Calculated properties

ZrTi2SnS8 (P2/m, no. 10), Nb replacing Sn, substituted fraction x = 1/4 by rVV10 → near-Fermi-level density of states (DOS, window half-width ≈ 0.4 eV) 0.248 states/eV per atom
Pb2SnS3(010) surface (Pmmn, no. 59), thickness t = 12.4 Å by BLYP (remark: doubtful: it includes the strain energy of another functional's geometry) → surface energy 0.09 J m⁻²
GaAl4P2As3 (Imm2) by DFT (PBEsol) → static dielectric constant ε0 11.7
MnFe2F8(101) surface (I-42m, no. 121), thickness t = 8.7 Å by DFT (PBEsol) (remark: not the ground state) → vacuum work function 6.84 eV
CaBe2Ge2-type YIr2Si2, Zn replacing Si (5-fold site), with 25% zinc by SCAN → near-Fermi-level density of states (DOS, window half-width ≈ 0.4 eV) 0.494 states/eV per atom
Hf6ZrC3N4 (C2/m) by hybrid DFT (HSE06) → near-Fermi-level density of states (DOS, window half-width ≈ 0.4 eV) 0.166 states/eV per atom
MgIrP (Pnma), neutral H interstitial, 24-atom cell, from the pure elements by DFT (r2SCAN) → ΔEf 0.82 eV
L12 CrPt3 (Pm-3m, no. 221), Nb replacing Cr, substituted fraction x = 1/8 by DFT (r2SCAN) (remark: doubtful) → total magnetization of the cell 21.66 Bohr magnetons
Hf5In2(100) surface (C2/m, no. 12), thickness t = 18.9 Å by hybrid DFT (HSE06) → vacuum work function 3.64 eV
L10 VIr(101) surface, thickness t = 13.1 Å by r2SCAN+D3(BJ)-ATM → near-Fermi-level density of states (DOS, window half-width ≈ 0.2 eV) 0.796 states/eV per atom
Zr2CoAl8 (P4/mmm, no. 123), neutral Al vacancy (site 2 of 3), supercell of 33 atoms by DFT (PBEsol) → near-Fermi-level density of states (DOS, window half-width ≈ 0.4 eV) 0.366 states/eV per atom
Ba3ScRu2O9 (P-3m1, no. 164), Ca replacing Ba (site 1 of 2), substituted fraction x = 1/6 by DFT (PBEsol) → near-Fermi-level density of states (DOS, window half-width ≈ 0.4 eV) 0.511 states/eV per atom, total magnetization of the cell 0.001 Bohr magnetons, largest local spin magnetic moment μ_spin 1.009 Bohr magnetons
Pb2CdSTe2 (P-3m1, no. 164) by r2SCAN+rVV10 → harmonic average of the effective mass of holes over crystal directions 0.513 m0
YO2(010) surface (C2/m, no. 12), thickness t = 7.4 Å by LAK → IP 4.32 eV
CoO2 (R-3m, no. 166), 2D slab, thickness of 4 layers by HSE06+D3(BJ) → largest local spin magnetic moment μ_spin 1.083 Bohr magnetons
ordered Cs0.2Rb0.8F (C2/m, no. 12) by DFT (PBEsol) → lowest q = 0 optical phonon frequency ν_opt (minus sign if imaginary) 48.17 cm-1